Relaxed structures from a DFT study of these cases:
- an S vacancy with added F near the interface of h-BN on monolayer MoS2
- an S vacancy near the interface of h-BN on monolayer MoS2

They can include metastable forms and reference structures, such as a clean host or a free molecule. Learned potentials proposed many of the starting structures, and made any amorphous part.

A periodic cell (B126FMo26N126S51, charge +1), relaxed in r2SCAN+rVV10:
330
Lattice="11.4384 0 0 0 19.8119 0 0 0 16.3476" pbc="T T T"
S 1.559 0.47 1.506
S 9.925 1.256 1.483
S 6.841 1.994 1.503
S 3.763 2.771 1.517
S 0.672 3.557 1.506
S 9.072 4.312 1.506
S 5.973 5.062 1.519
S 2.892 5.83 1.528
S 11.256 6.6 1.535
S 8.179 7.356 1.533
S 5.099 8.116 1.534
S 2.021 8.884 1.538
S 10.38 9.647 1.539
S 7.3 10.403 1.538
S 4.22 11.166 1.539
S 1.14 11.933 1.54
S 9.5 12.694 1.537
S 6.419 13.454 1.537
S 3.337 14.217 1.539
S 0.26 14.983 1.535
S 8.619 15.747 1.526
S 5.532 16.506 1.533
S 2.452 17.26 1.534
S 10.833 18.033 1.508
S 7.713 18.805 1.507
S 4.639 19.541 1.528
Mo 8.176 0.755 3.041
Mo 10.365 3.024 3.039
Mo 11.239 19.809 3.042
Mo 5.086 1.506 3.079
Mo 1.983 2.261 3.059
Mo 7.306 3.775 3.057
Mo 4.21 4.548 3.075
Mo 1.13 5.315 3.087
Mo 9.496 6.076 3.089
Mo 6.419 6.837 3.083
Mo 3.338 7.604 3.089
Mo 0.26 8.373 3.095
Mo 8.619 9.131 3.093
Mo 5.54 9.892 3.093
Mo 2.461 10.66 3.095
Mo 10.818 11.425 3.095
Mo 7.74 12.185 3.093
Mo 4.66 12.947 3.095
Mo 1.577 13.714 3.095
Mo 9.938 14.481 3.088
Mo 6.859 15.242 3.088
Mo 3.775 15.999 3.094
Mo 0.691 16.766 3.091
Mo 9.058 17.548 3.063
Mo 5.972 18.287 3.088
Mo 2.88 19.041 3.089
F 9.925 1.259 4.283
S 1.525 0.501 4.622
S 6.877 2.004 4.615
S 3.75 2.77 4.624
S 0.658 3.513 4.618
S 9.062 4.263 4.619
S 5.983 5.042 4.624
S 2.898 5.818 4.638
S 11.255 6.59 4.646
S 8.174 7.346 4.644
S 5.101 8.107 4.643
S 2.024 8.878 4.649
S 7.3 10.403 4.649
S 9.499 12.7 4.647
S 6.423 13.46 4.647
S 0.253 14.988 4.648
S 8.623 15.77 4.633
S 5.54 16.511 4.647
S 2.449 17.267 4.65
S 10.803 18.069 4.624
S 7.753 18.824 4.621
S 4.643 19.552 4.642
S 10.378 9.645 4.65
S 4.222 11.165 4.651
S 1.139 11.933 4.651
S 3.337 14.218 4.652
B 4.955 0.154 7.945
N 8.769 0.155 7.899
B 2.505 0.627 7.933
N 6.317 0.626 7.924
B 0.054 1.099 7.914
N 3.867 1.099 7.934
N 1.416 1.571 7.936
B 9.041 1.571 7.913
B 6.59 2.042 7.927
N 10.403 2.043 7.914
B 4.138 2.514 7.944
N 7.952 2.514 7.931
N 5.501 2.986 7.928
B 5.773 4.401 7.944
B 4.955 6.76 7.947
N 6.318 7.23 7.937
B 6.59 8.646 7.945
N 5.501 9.59 7.942
B 10.675 16.664 7.933
N 0.599 17.136 7.918
N 9.585 17.608 7.921
B 0.871 18.551 7.912
N 2.233 19.023 7.923
B 9.858 19.023 7.903
B 7.407 19.494 7.932
N 11.22 19.495 7.892
B 1.688 2.987 7.978
N 3.049 3.458 7.972
B 10.676 3.458 7.982
N 0.598 3.929 8.012
B 8.225 3.929 7.967
N 9.587 4.4 8.003
B 3.321 4.873 7.983
N 7.136 4.872 7.956
B 0.87 5.344 8.036
N 4.683 5.344 7.95
N 2.232 5.816 8.017
B 9.859 5.816 8.027
B 7.408 6.288 7.967
N 8.769 6.758 8
B 2.504 7.231 7.996
B 0.053 7.702 8.025
N 3.865 7.702 7.954
N 1.415 8.174 8.004
B 9.041 8.174 7.989
N 10.403 8.645 8.001
B 4.139 9.118 7.953
N 7.952 9.117 7.957
B 1.688 9.589 7.979
N 3.049 10.061 7.963
B 10.675 10.06 7.978
N 0.598 10.532 7.968
B 8.224 10.533 7.971
B 5.773 11.006 7.981
N 9.586 11.005 7.967
B 3.323 11.477 7.987
N 7.135 11.477 7.989
B 0.872 11.948 7.97
N 4.684 11.949 8.008
N 2.233 12.42 7.986
B 9.858 12.42 7.976
B 7.407 12.892 8.021
N 11.22 12.891 7.962
B 4.957 13.363 8.046
N 8.768 13.364 8.002
B 2.506 13.835 8.007
B 0.054 14.306 7.965
N 3.867 14.306 8.048
N 1.417 14.778 7.977
B 9.04 14.778 7.996
N 10.402 15.25 7.958
B 4.14 15.721 8.042
N 7.951 15.722 8.018
B 1.689 16.192 7.967
N 3.05 16.664 7.997
B 8.223 17.135 7.973
B 5.773 17.607 8.006
B 3.322 18.078 7.969
N 7.134 18.079 7.97
N 4.684 18.551 7.976
N 11.22 6.287 8.05
N 6.318 13.835 8.059
B 6.59 15.25 8.053
N 5.501 16.193 8.054
N 4.957 0.152 11.236
B 8.769 0.152 11.229
N 2.505 0.623 11.233
B 6.318 0.623 11.233
N 0.054 1.095 11.226
B 3.867 1.095 11.235
B 1.416 1.567 11.23
N 9.041 1.567 11.225
N 6.59 2.038 11.232
B 10.403 2.039 11.226
N 4.139 2.51 11.236
B 7.952 2.51 11.229
N 1.688 2.982 11.233
B 5.501 2.982 11.236
B 3.05 3.454 11.237
N 10.675 3.453 11.23
B 0.599 3.925 11.235
N 8.224 3.925 11.234
N 5.773 4.397 11.241
B 9.586 4.397 11.236
N 3.322 4.869 11.244
B 7.135 4.869 11.242
N 0.871 5.34 11.243
B 4.684 5.341 11.247
B 2.233 5.812 11.248
N 9.858 5.812 11.245
N 7.407 6.284 11.25
B 11.22 6.284 11.248
N 10.675 16.662 11.246
B 0.599 17.133 11.245
N 8.225 17.133 11.244
N 5.773 17.605 11.245
B 9.586 17.605 11.24
N 3.322 18.077 11.244
B 7.135 18.077 11.241
N 0.871 18.548 11.237
B 4.684 18.548 11.242
B 2.233 19.02 11.238
N 9.859 19.02 11.232
N 7.408 19.492 11.233
B 11.22 19.492 11.231
N 4.956 6.756 11.254
B 8.769 6.756 11.251
N 2.505 7.227 11.256
B 6.318 7.227 11.256
N 0.054 7.699 11.257
B 3.867 7.699 11.258
B 1.416 8.171 11.259
N 9.041 8.171 11.259
N 6.59 8.642 11.262
B 10.403 8.643 11.261
N 4.139 9.114 11.264
B 7.952 9.114 11.263
N 1.688 9.586 11.265
B 5.501 9.586 11.264
B 3.05 10.058 11.265
N 10.675 10.058 11.265
B 0.599 10.529 11.266
N 8.225 10.529 11.266
N 5.773 11.001 11.267
B 9.586 11.001 11.266
N 3.322 11.473 11.267
B 7.135 11.472 11.266
N 0.871 11.944 11.266
B 4.684 11.944 11.266
B 2.233 12.416 11.266
N 9.858 12.416 11.265
N 7.407 12.887 11.264
B 11.22 12.887 11.264
N 4.956 13.359 11.264
B 8.769 13.359 11.262
N 2.505 13.831 11.263
B 6.318 13.831 11.262
N 0.054 14.303 11.26
B 3.867 14.303 11.261
B 1.416 14.774 11.258
N 9.042 14.775 11.257
N 6.59 15.246 11.256
B 10.403 15.246 11.254
N 4.139 15.718 11.256
B 7.952 15.718 11.253
N 1.688 16.19 11.252
B 5.501 16.19 11.253
B 3.05 16.661 11.251
N 0.599 3.923 14.445
B 4.956 0.147 14.53
N 8.769 0.149 14.542
B 2.505 0.62 14.535
N 6.318 0.62 14.537
B 0.055 1.093 14.521
N 3.867 1.092 14.541
N 1.416 1.565 14.518
B 9.042 1.564 14.515
B 6.591 2.035 14.534
N 10.404 2.036 14.495
B 4.139 2.508 14.531
N 7.953 2.507 14.519
B 1.688 2.98 14.483
N 5.501 2.979 14.545
N 3.05 3.451 14.505
B 10.676 3.452 14.457
B 8.226 3.923 14.497
B 5.774 4.394 14.54
N 9.587 4.394 14.458
B 3.322 4.867 14.507
N 7.136 4.865 14.529
B 0.871 5.338 14.451
N 4.684 5.337 14.546
N 2.232 5.809 14.483
B 9.859 5.809 14.465
B 7.409 6.281 14.537
N 11.22 6.281 14.452
N 8.77 6.751 14.509
B 2.505 7.224 14.52
B 0.054 7.695 14.495
N 1.415 8.167 14.521
B 9.042 8.167 14.534
N 10.403 8.638 14.527
B 3.324 11.47 14.548
N 7.136 11.471 14.544
N 4.685 11.942 14.527
N 2.234 12.413 14.548
B 7.407 12.886 14.508
B 4.957 13.357 14.485
N 8.769 13.357 14.525
B 2.507 13.828 14.521
N 6.319 13.829 14.468
N 3.868 14.3 14.48
N 1.417 14.771 14.543
B 9.041 14.772 14.518
B 6.59 15.243 14.461
B 4.14 15.714 14.474
N 7.952 15.715 14.487
B 1.69 16.186 14.539
N 5.501 16.186 14.456
N 3.051 16.657 14.51
B 8.224 17.129 14.511
B 5.773 17.6 14.485
B 3.323 18.072 14.522
N 7.134 18.073 14.505
N 4.684 18.544 14.511
B 7.407 19.488 14.526
B 4.956 6.753 14.564
N 6.319 7.223 14.578
N 3.866 7.696 14.567
B 6.591 8.639 14.581
B 4.139 9.111 14.576
N 7.953 9.111 14.572
B 1.688 9.582 14.553
N 5.502 9.583 14.588
N 3.05 10.055 14.571
B 10.676 10.054 14.556
N 0.599 10.526 14.567
B 8.225 10.527 14.562
B 5.774 10.999 14.552
N 9.586 10.998 14.567
B 0.872 11.941 14.564
B 9.858 12.414 14.555
N 11.221 12.885 14.569
B 0.055 14.3 14.556
N 10.403 15.243 14.553
B 10.675 16.657 14.558
N 0.6 17.13 14.571
N 9.585 17.602 14.554
B 0.872 18.545 14.562
N 2.234 19.017 14.552
B 9.858 19.017 14.552
N 11.221 19.489 14.564

A periodic cell (B126FMo26N126S51, charge +1), relaxed in r2SCAN+rVV10:
330
Lattice="11.4384 0 0 0 19.8119 0 0 0 16.3476" pbc="T T T"
S 1.009 0.507 1.509
S 9.375 1.295 1.486
S 6.289 2.029 1.505
S 3.211 2.807 1.519
S 0.118 3.595 1.508
S 8.522 4.348 1.508
S 5.425 5.097 1.521
S 2.338 5.867 1.531
S 10.701 6.637 1.537
S 7.63 7.392 1.535
S 4.549 8.154 1.537
S 1.467 8.921 1.541
S 9.827 9.682 1.542
S 6.749 10.441 1.541
S 3.67 11.205 1.543
S 0.59 11.968 1.544
S 8.948 12.73 1.541
S 5.865 13.493 1.541
S 2.787 14.253 1.543
S 11.15 15.018 1.539
S 8.065 15.784 1.53
S 4.978 16.543 1.537
S 1.904 17.295 1.538
S 10.284 18.07 1.512
S 7.159 18.841 1.51
S 4.087 19.575 1.531
Mo 10.689 0.035 3.045
Mo 7.624 0.791 3.042
Mo 9.813 3.061 3.043
Mo 4.533 1.54 3.082
Mo 1.431 2.299 3.062
Mo 6.756 3.81 3.059
Mo 3.658 4.584 3.077
Mo 0.576 5.352 3.089
Mo 8.944 6.112 3.091
Mo 5.87 6.873 3.086
Mo 2.786 7.641 3.091
Mo 11.145 8.409 3.097
Mo 8.068 9.167 3.096
Mo 4.99 9.93 3.096
Mo 1.91 10.696 3.099
Mo 10.266 11.46 3.099
Mo 7.188 12.223 3.096
Mo 4.108 12.985 3.099
Mo 1.027 13.749 3.099
Mo 9.387 14.517 3.092
Mo 6.305 15.28 3.092
Mo 3.224 16.035 3.099
Mo 0.142 16.802 3.096
Mo 8.507 17.585 3.066
Mo 5.418 18.323 3.092
Mo 2.329 19.077 3.093
F 9.373 1.296 4.285
S 0.975 0.54 4.625
S 6.327 2.039 4.617
S 3.197 2.805 4.627
S 0.104 3.553 4.621
S 8.512 4.3 4.621
S 5.434 5.077 4.626
S 2.344 5.854 4.64
S 10.7 6.626 4.649
S 7.625 7.381 4.646
S 4.552 8.144 4.646
S 8.07 15.808 4.637
S 10.253 18.109 4.627
S 7.201 18.862 4.624
S 4.091 19.587 4.646
S 1.47 8.915 4.652
S 9.825 9.679 4.654
S 6.749 10.44 4.652
S 3.672 11.203 4.654
S 0.589 11.967 4.655
S 8.946 12.736 4.651
S 5.869 13.498 4.651
S 2.787 14.255 4.656
S 11.143 15.023 4.652
S 4.986 16.547 4.651
S 1.901 17.303 4.654
B 5.125 0.141 7.934
N 8.937 0.141 7.905
B 2.674 0.614 7.928
N 6.486 0.613 7.922
B 0.223 1.085 7.918
N 4.036 1.086 7.934
N 1.585 1.558 7.933
B 9.21 1.556 7.897
B 6.758 2.029 7.923
N 10.572 2.029 7.9
N 8.12 2.5 7.899
B 10.845 3.444 7.944
B 8.393 3.916 7.924
N 9.756 4.387 7.938
N 7.303 4.859 7.941
N 8.938 6.745 7.942
B 9.211 8.161 7.947
N 8.12 9.104 7.934
N 3.219 16.651 7.948
B 3.491 18.065 7.934
B 1.039 18.537 7.933
N 4.853 18.537 7.939
N 2.401 19.01 7.911
B 10.026 19.009 7.942
B 7.576 19.48 7.938
N 11.388 19.481 7.921
B 4.307 2.501 7.967
B 1.857 2.973 7.982
N 5.669 2.973 7.95
N 3.219 3.444 8.007
N 0.768 3.915 7.991
B 5.941 4.388 7.972
B 3.49 4.859 8.037
B 1.04 5.331 8.028
N 4.852 5.331 8.018
B 10.028 5.803 7.965
B 7.575 6.275 7.95
N 11.389 6.273 8.007
B 5.124 6.746 8.009
B 2.673 7.217 8.046
N 6.485 7.217 7.965
B 0.223 7.689 8.004
N 4.035 7.688 8.028
N 1.584 8.16 8.026
B 6.758 8.633 7.955
N 10.572 8.632 7.963
B 4.307 9.103 7.996
B 1.856 9.575 7.996
N 5.669 9.576 7.966
N 3.218 10.047 7.986
B 10.844 10.048 7.968
N 0.767 10.519 7.974
B 8.393 10.52 7.962
B 5.942 10.991 7.975
N 9.755 10.992 7.969
B 3.491 11.462 7.974
N 7.304 11.464 7.981
B 1.039 11.935 7.977
N 4.853 11.935 7.977
N 2.401 12.406 7.966
B 10.027 12.407 8.006
B 7.577 12.879 8.025
N 11.388 12.879 7.997
B 5.126 13.35 8
N 8.938 13.351 8.042
B 2.674 13.821 7.974
N 6.488 13.822 8.036
B 0.222 14.293 8.007
N 4.037 14.293 7.983
N 1.584 14.765 7.977
B 6.76 15.236 8.045
N 10.571 15.237 8.036
B 4.309 15.707 7.984
B 1.856 16.179 7.963
N 5.67 16.179 8.012
B 10.843 16.651 8.004
N 0.766 17.123 7.96
B 8.393 17.122 8.021
B 5.942 17.593 7.984
N 9.754 17.595 7.995
N 7.304 18.066 7.985
N 2.401 5.802 8.06
B 9.21 14.765 8.056
N 8.121 15.708 8.062
N 5.126 0.143 11.238
B 8.939 0.143 11.231
N 2.675 0.614 11.238
B 6.488 0.614 11.234
N 0.224 1.086 11.232
B 4.037 1.086 11.238
B 1.585 1.558 11.236
N 9.211 1.558 11.227
N 6.76 2.029 11.232
B 10.573 2.03 11.23
N 4.309 2.501 11.238
B 8.121 2.501 11.231
N 1.858 2.973 11.238
B 5.67 2.973 11.237
B 3.219 3.445 11.241
N 10.845 3.445 11.234
B 0.768 3.917 11.239
N 8.394 3.916 11.235
N 5.943 4.388 11.242
B 9.756 4.388 11.238
N 3.492 4.86 11.246
B 7.304 4.86 11.242
N 1.04 5.331 11.247
B 4.853 5.332 11.248
N 10.028 5.803 11.247
N 8.394 17.125 11.247
N 5.943 17.596 11.248
B 9.756 17.596 11.244
N 3.492 18.068 11.248
B 7.305 18.068 11.242
N 1.041 18.54 11.243
B 4.854 18.539 11.245
B 2.402 19.011 11.243
N 10.028 19.012 11.235
N 7.577 19.483 11.234
B 11.39 19.483 11.236
B 2.402 5.803 11.251
N 7.577 6.275 11.251
B 11.39 6.275 11.251
N 5.126 6.747 11.255
B 8.938 6.747 11.253
N 2.675 7.218 11.258
B 6.487 7.218 11.256
N 0.223 7.69 11.26
B 4.036 7.69 11.26
B 1.585 8.162 11.262
N 9.211 8.162 11.261
N 6.76 8.633 11.263
B 10.572 8.633 11.263
N 4.309 9.105 11.266
B 8.121 9.105 11.265
N 1.858 9.577 11.268
B 5.67 9.577 11.266
B 3.219 10.049 11.268
N 10.845 10.048 11.268
B 0.768 10.52 11.269
N 8.394 10.52 11.269
N 5.943 10.992 11.269
B 9.756 10.992 11.269
N 3.491 11.464 11.27
B 7.304 11.464 11.269
N 1.041 11.935 11.27
B 4.853 11.935 11.27
B 2.402 12.407 11.27
N 10.028 12.407 11.269
N 7.577 12.879 11.268
B 11.39 12.879 11.268
N 5.125 13.351 11.268
B 8.938 13.35 11.266
N 2.675 13.822 11.268
B 6.487 13.822 11.265
N 0.224 14.294 11.264
B 4.036 14.294 11.265
B 1.585 14.765 11.263
N 9.211 14.766 11.261
N 6.759 15.238 11.259
B 10.573 15.237 11.259
N 4.308 15.709 11.26
B 8.121 15.709 11.256
N 1.858 16.181 11.257
B 5.67 16.181 11.256
B 3.219 16.652 11.255
N 10.845 16.653 11.251
B 0.768 17.124 11.25
N 2.403 5.802 14.445
N 8.122 15.708 14.449
B 5.126 0.141 14.547
N 8.939 0.141 14.524
N 6.488 0.613 14.539
B 0.225 1.085 14.537
N 4.037 1.086 14.55
N 1.586 1.558 14.537
B 9.212 1.556 14.533
B 6.76 2.029 14.534
N 10.574 2.029 14.534
B 4.309 2.501 14.511
N 8.122 2.5 14.545
B 1.859 2.973 14.492
N 5.671 2.973 14.52
N 3.22 3.444 14.476
B 10.847 3.444 14.512
N 0.77 3.916 14.481
B 8.395 3.916 14.539
B 5.942 4.388 14.509
N 9.757 4.387 14.531
B 3.492 4.86 14.457
N 7.305 4.859 14.54
B 1.042 5.331 14.468
N 4.854 5.331 14.477
B 10.03 5.803 14.531
N 11.391 6.273 14.501
B 5.126 6.746 14.502
B 2.675 7.217 14.474
B 0.225 7.689 14.521
N 4.036 7.689 14.496
N 1.586 8.16 14.505
B 4.309 9.104 14.538
B 1.858 9.575 14.541
B 10.029 12.407 14.534
B 7.578 12.879 14.513
N 11.39 12.879 14.543
B 5.128 13.35 14.538
N 8.94 13.35 14.494
N 6.489 13.821 14.499
B 0.224 14.293 14.526
B 9.211 14.765 14.468
B 6.761 15.236 14.477
N 10.573 15.237 14.487
B 4.311 15.707 14.541
N 5.672 16.179 14.505
B 10.845 16.651 14.501
N 0.768 17.123 14.547
B 8.394 17.122 14.467
B 5.944 17.593 14.512
N 9.755 17.594 14.485
N 7.305 18.066 14.491
B 10.028 19.009 14.515
B 7.577 19.48 14.515
N 11.39 19.482 14.547
B 2.676 0.614 14.555
B 7.577 6.275 14.552
N 8.94 6.745 14.568
N 6.487 7.217 14.551
B 9.212 8.161 14.579
B 6.76 8.633 14.573
N 10.574 8.632 14.569
N 8.122 9.104 14.598
N 5.671 9.576 14.57
N 3.22 10.047 14.554
B 10.846 10.048 14.57
N 0.769 10.519 14.568
B 8.395 10.52 14.576
B 5.944 10.991 14.565
N 9.757 10.992 14.571
B 3.493 11.462 14.568
N 7.306 11.464 14.559
B 1.041 11.935 14.565
N 4.855 11.935 14.564
N 2.403 12.406 14.577
B 2.676 13.821 14.564
N 4.038 14.293 14.553
N 1.586 14.765 14.556
B 1.858 16.179 14.558
N 3.22 16.651 14.571
B 3.493 18.066 14.57
B 1.041 18.538 14.558
N 4.855 18.538 14.556
N 2.403 19.01 14.583

A periodic cell (B126FMo26N126S51, net moment 1 μB), relaxed in r2SCAN+rVV10:
330
Lattice="11.4384 0 0 0 19.8119 0 0 0 16.3476" pbc="T T T"
S 6.307 2.191 1.446
S 1.057 0.625 1.51
S 9.42 1.403 1.512
S 3.255 2.935 1.501
S 0.17 3.705 1.518
S 8.588 4.447 1.53
S 5.482 5.222 1.524
S 2.391 5.986 1.532
S 10.751 6.745 1.548
S 4.6 8.266 1.547
S 5.913 13.588 1.545
S 2.83 14.352 1.547
S 11.197 15.128 1.548
S 8.12 15.879 1.531
S 5.02 16.625 1.521
S 1.949 17.399 1.533
S 10.338 18.194 1.527
S 7.207 18.883 1.451
S 4.138 19.683 1.504
S 7.686 7.494 1.55
S 1.514 9.03 1.552
S 9.875 9.785 1.555
S 6.799 10.542 1.554
S 3.715 11.308 1.553
S 0.635 12.073 1.555
S 8.997 12.83 1.551
Mo 7.599 0.876 2.93
Mo 4.583 1.662 3.044
Mo 10.754 0.163 3.071
Mo 1.5 2.417 3.059
Mo 9.887 3.16 3.075
Mo 6.807 3.928 3.059
Mo 3.713 4.7 3.073
Mo 0.636 5.467 3.094
Mo 9.001 6.215 3.106
Mo 5.92 6.986 3.096
Mo 2.838 7.753 3.1
Mo 11.195 8.515 3.11
Mo 8.118 9.271 3.11
Mo 5.038 10.037 3.107
Mo 1.957 10.803 3.11
Mo 10.314 11.564 3.111
Mo 7.236 12.325 3.106
Mo 4.155 13.089 3.105
Mo 1.074 13.856 3.107
Mo 9.435 14.618 3.099
Mo 6.352 15.379 3.087
Mo 3.272 16.137 3.093
Mo 0.194 16.916 3.099
Mo 8.559 17.683 3.063
Mo 5.47 18.415 3.053
Mo 2.39 19.186 3.075
F 9.697 1.48 4.396
S 1.067 0.648 4.623
S 6.393 2.131 4.58
S 3.27 2.914 4.616
S 0.188 3.674 4.63
S 8.558 4.397 4.634
S 5.485 5.186 4.627
S 2.404 5.964 4.644
S 8.115 15.913 4.635
S 5.038 16.662 4.637
S 1.959 17.42 4.646
S 10.296 18.221 4.631
S 7.254 18.987 4.585
S 4.163 19.699 4.609
S 10.757 6.73 4.66
S 7.677 7.483 4.659
S 4.601 8.253 4.657
S 1.521 9.021 4.662
S 9.875 9.783 4.667
S 6.797 10.544 4.663
S 3.718 11.311 4.663
S 0.637 12.076 4.665
S 8.994 12.841 4.662
S 5.916 13.607 4.655
S 2.836 14.366 4.658
S 11.192 15.137 4.656
B 5.109 0.109 7.924
N 8.922 0.109 7.895
B 2.659 0.582 7.933
N 6.471 0.581 7.912
B 0.208 1.053 7.921
N 4.02 1.054 7.94
B 9.195 1.524 7.889
B 6.743 1.997 7.914
N 10.557 1.997 7.908
N 8.105 2.468 7.896
B 8.378 3.883 7.926
N 7.287 4.827 7.946
N 3.203 16.618 7.938
N 0.751 17.09 7.948
B 3.476 18.034 7.923
B 1.024 18.506 7.923
N 4.838 18.505 7.928
N 2.386 18.978 7.909
B 10.011 18.977 7.927
B 7.56 19.449 7.919
N 11.373 19.449 7.916
N 1.569 1.526 7.95
B 4.292 2.469 7.973
B 1.842 2.94 7.999
N 5.653 2.941 7.954
N 3.203 3.412 8.023
B 10.83 3.411 7.956
N 0.752 3.882 8.013
B 5.925 4.355 7.973
N 9.74 4.354 7.951
B 3.475 4.826 8.044
B 1.025 5.297 8.04
N 4.836 5.298 8.022
B 10.012 5.769 7.975
B 7.56 6.242 7.953
N 11.374 6.24 8.019
B 5.108 6.713 8.007
N 8.922 6.713 7.951
B 2.658 7.184 8.044
N 6.469 7.185 7.968
B 0.207 7.655 8.009
N 4.019 7.656 8.025
N 1.568 8.127 8.026
B 9.195 8.128 7.958
B 6.743 8.6 7.964
N 10.557 8.6 7.976
B 4.291 9.071 7.995
N 8.105 9.072 7.953
B 1.841 9.542 7.997
N 5.653 9.544 7.976
N 3.202 10.015 7.987
B 10.828 10.015 7.983
N 0.751 10.487 7.984
B 8.377 10.488 7.986
B 5.927 10.959 7.992
N 9.739 10.96 7.996
B 3.475 11.43 7.981
N 7.289 11.431 8.011
B 1.023 11.903 7.987
N 4.838 11.902 7.994
N 2.386 12.374 7.975
B 10.011 12.375 8.027
B 7.561 12.847 8.048
N 11.372 12.847 8.013
B 5.111 13.318 8.012
B 2.658 13.789 7.977
B 0.206 14.262 8.01
N 4.021 14.26 7.989
N 1.568 14.732 7.976
B 6.744 15.204 8.045
N 10.555 15.205 8.037
B 4.293 15.675 7.978
B 1.841 16.147 7.953
N 5.655 16.147 8.005
B 10.827 16.619 7.991
B 8.377 17.09 8.006
B 5.927 17.562 7.967
N 9.738 17.562 7.981
N 7.288 18.033 7.967
N 2.385 5.769 8.067
N 8.922 13.318 8.065
N 6.472 13.789 8.053
B 9.194 14.733 8.061
N 8.105 15.676 8.061
N 5.11 0.108 11.224
B 8.922 0.108 11.222
N 2.658 0.58 11.227
B 6.471 0.58 11.221
N 0.207 1.052 11.225
B 4.02 1.052 11.226
B 1.569 1.524 11.227
N 9.194 1.524 11.22
N 6.744 1.995 11.222
B 10.556 1.995 11.225
N 4.293 2.467 11.228
B 8.105 2.467 11.224
N 1.841 2.938 11.233
B 5.654 2.938 11.229
B 3.203 3.41 11.235
N 10.828 3.41 11.233
B 0.752 3.882 11.239
N 8.377 3.882 11.234
N 5.927 4.354 11.239
B 9.739 4.354 11.24
N 3.475 4.825 11.246
B 7.288 4.825 11.243
B 4.837 5.297 11.248
B 5.654 16.147 11.248
B 3.203 16.618 11.248
N 10.829 16.619 11.247
B 0.752 17.09 11.245
N 8.378 17.09 11.239
N 5.926 17.562 11.236
B 9.739 17.562 11.237
N 3.475 18.034 11.236
B 7.288 18.034 11.232
N 1.024 18.505 11.234
B 4.837 18.505 11.231
B 2.386 18.977 11.232
N 10.012 18.977 11.227
N 7.561 19.449 11.222
B 11.373 19.449 11.228
N 1.024 5.297 11.251
B 2.386 5.769 11.254
N 10.011 5.769 11.254
N 7.56 6.241 11.256
B 11.373 6.24 11.258
N 5.11 6.713 11.26
B 8.922 6.712 11.261
N 2.658 7.184 11.266
B 6.471 7.184 11.264
N 0.207 7.656 11.27
B 4.02 7.656 11.268
B 1.569 8.127 11.272
N 9.194 8.127 11.272
N 6.743 8.599 11.274
B 10.556 8.599 11.275
N 4.292 9.071 11.276
B 8.105 9.071 11.276
N 1.841 9.543 11.279
B 5.654 9.543 11.277
B 3.203 10.015 11.278
N 10.829 10.014 11.28
B 0.752 10.486 11.28
N 8.378 10.486 11.28
N 5.926 10.958 11.279
B 9.739 10.958 11.279
N 3.475 11.43 11.279
B 7.288 11.43 11.278
N 1.024 11.901 11.279
B 4.837 11.901 11.277
B 2.386 12.373 11.276
N 10.012 12.373 11.277
N 7.56 12.845 11.273
B 11.373 12.845 11.275
N 5.109 13.316 11.271
B 8.922 13.316 11.271
N 2.658 13.788 11.27
B 6.471 13.788 11.267
N 0.207 14.26 11.267
B 4.02 14.26 11.265
B 1.569 14.732 11.263
N 9.195 14.732 11.261
N 6.743 15.203 11.256
B 10.556 15.203 11.259
N 4.292 15.675 11.254
B 8.105 15.675 11.252
N 1.841 16.147 11.253
N 3.203 3.411 14.441
B 3.474 4.825 14.447
N 2.385 5.768 14.447
N 8.105 15.674 14.443
B 5.109 0.108 14.52
N 8.921 0.107 14.521
B 2.658 0.581 14.524
N 6.47 0.58 14.516
B 0.207 1.052 14.519
N 4.02 1.052 14.509
N 1.569 1.524 14.502
B 9.194 1.523 14.527
B 6.742 1.995 14.514
N 10.556 1.995 14.515
B 4.292 2.468 14.475
N 8.105 2.466 14.532
B 1.842 2.939 14.463
N 5.653 2.939 14.483
B 10.829 3.41 14.499
N 0.752 3.882 14.461
B 8.377 3.881 14.534
B 5.925 4.354 14.497
N 9.74 4.353 14.524
N 7.287 4.825 14.538
B 1.024 5.296 14.466
N 4.836 5.297 14.473
B 10.012 5.768 14.537
N 11.373 6.239 14.509
B 5.108 6.711 14.518
B 2.657 7.183 14.493
B 0.207 7.654 14.538
N 4.019 7.655 14.518
N 1.568 8.126 14.527
N 7.288 11.43 14.549
B 10.011 12.374 14.531
B 7.561 12.845 14.503
N 11.372 12.845 14.543
B 5.11 13.316 14.532
N 8.922 13.316 14.484
N 6.471 13.787 14.486
B 0.206 14.26 14.531
N 4.021 14.259 14.547
B 9.194 14.731 14.466
B 6.744 15.202 14.467
N 10.555 15.203 14.489
B 4.293 15.674 14.533
N 5.654 16.145 14.49
B 10.827 16.617 14.508
N 0.75 17.089 14.548
B 8.376 17.088 14.464
B 5.926 17.56 14.496
N 9.738 17.561 14.49
N 7.287 18.032 14.473
N 4.837 18.504 14.532
B 10.011 18.975 14.517
B 7.559 19.447 14.505
N 11.372 19.448 14.537
B 7.559 6.24 14.563
N 8.922 6.711 14.579
N 6.469 7.183 14.566
B 9.194 8.126 14.591
B 6.742 8.598 14.587
N 10.556 8.598 14.581
B 4.291 9.069 14.56
N 8.105 9.07 14.603
B 1.841 9.541 14.563
N 5.653 9.542 14.582
N 3.202 10.013 14.574
B 10.828 10.014 14.579
N 0.751 10.485 14.58
B 8.377 10.486 14.575
B 5.926 10.958 14.567
N 9.739 10.958 14.567
B 3.475 11.429 14.579
B 1.023 11.901 14.573
N 4.837 11.901 14.563
N 2.386 12.373 14.582
B 2.658 13.788 14.567
N 1.568 14.731 14.558
B 1.84 16.146 14.558
N 3.203 16.617 14.562
B 3.475 18.033 14.554
B 1.023 18.505 14.551
N 2.386 18.977 14.56
